DFT results

IrLa (P6_3/mmc), Ba_La, 1 in every 16 substituted by PBEsol → substitution energy 1.68 eV
CuNi2Ti (Pmmn), (001) facet, 8.7 Å thick layer by LDA → work function 4.42 eV
CoTa2 (I4/mcm), Ni_Co, 1 in every 8 substituted by PBEsol → density of states within about 0.4 eV of the Fermi level 0.902 states/eV per atom
Pt2TaSSe5 (P3m1), neutral Va_Pt (next to 3 S and 3 Se), supercell size: 36 atoms, reference: pure elements by rev-vdW-DF2 (remark: doubtful: it includes the strain energy of another functional's geometry) → defect formation energy 3.27 eV